Calculated properties

r2SCAN meta-GGA gives PbZn₈Be₂₃Te₃₂ [P-42m] a V/N of 25 Å^3/atom.
r2SCAN meta-GGA gives Zr₃Ir₂C₂ [R-3m] a V/N of 15 Å^3/atom.
r2SCAN+rVV10 predicts that the (10-14) surface of TaNbC2 [R-3m] has a vacuum work function of 3.7 eV.
r2SCAN meta-GGA gives a neutral O vacancy defect (VO) in Pr₃SmPd₂Sn₂O₁₄ [C2/m] (remark: 4f moments left out) a net magnetic moment of the vacancy supercell relative to the pristine supercell of 0.00 μ_B.
r2SCAN meta-GGA predicts that Ag₂MgO₄ [I4₁/a] has a hole polaron level depth (ε_pol − E_VBM) of 0.85 eV and an E_ST (hole) of 0.42 eV.
GW (G0W0 from r2SCAN) predicts that CsLiMg2O3 [Ama2] has a theoretical energy band gap of 5.9 eV.
r2SCAN meta-GGA predicts that Zr3GaO [Cmcm] has a net magnetic moment μ of 0.0 Bohr magnetons per atom.
r2SCAN meta-GGA gives the orthorhombic MnP(210) surface [Pnma] a γ_surf of 1.3 J/m².
r2SCAN meta-GGA gives ordered Mg₀.₂Zn₀.₈Al₂O₄ [R3m] a V/N of 9 Å^3/atom.
r2SCAN meta-GGA predicts that the (001) surface of RhPdBi6 [Pmmn] has a γ_surf of 0.5 J/m².
r2SCAN meta-GGA predicts that VSbO5 [P212121] has a ρ of 3.91 g cm⁻³, a decomposition energy (negative if stable) of -41 meV per atom and an atomisation energy per atom of 5.05 eV/atom.
r2SCAN+D4 gives Th₂HfTe₆ [R-3] a V/N of 38 Å^3/atom.
r2SCAN+U predicts that AgVO₄ [C2/c] has a V/N of 14 Å^3/atom.
r2SCAN+rVV10 gives Ba₆BiAl(BO₃)₆ [P-3m1] a V/N of 13 Å^3/atom.
r2SCAN meta-GGA predicts that Sr₂PtO₄ [I4₁/acd] has a net magnetic moment μ of 0.0 Bohr magnetons per atom.
r2SCAN+rVV10 gives the CuHg₂Cd₈MoTe₈Se₄(100) surface [Cm] (remark: may be polar) a γ_surf of 0.3 J/m².
r2SCAN+rVV10 predicts that Rb₂ScCuP₂ [P-4m2] has a ρ of 3.83 g cm⁻³, a decomposition energy (negative if stable) of 44 meV per atom and an atomisation energy per atom of 3.64 eV/atom.
r2SCAN+rVV10 predicts that LuBiO₄ [I4₁/amd] has a V/N of 15 Å^3/atom.
r2SCAN meta-GGA gives orthorhombic KCN [Pmmn] a G of 6 GPa and a Young's modulus E of 16 GPa.
r2SCAN meta-GGA predicts that La₄FeGa₃O₁₂ [P-1] has a max. atomic moment of 3.89 μ_B, a magnetization of 0.00 T and a ferromagnetic stabilization energy relative to the lowest competing magnetic order of -17 meV per magnetic atom.
r2SCAN+rVV10 gives the NiTiF₈(102) surface [Pmmn] an electron affinity χ from a semilocal functional of 9.03 eV and a VBM depth below vacuum (semi-local functional) of 10.66 eV.
r2SCAN meta-GGA predicts that the (012) surface of MgInAs [P21/m] has a γ_surf of 0.4 J/m².
r2SCAN meta-GGA gives NaBa12Ag6 [Im-3] a formation energy per atom of -0.2 eV/atom.
r2SCAN+rVV10 predicts that NaHf₄AlSb₂N₂ [P6₃/mmc] has a V/N of 18 Å^3/atom.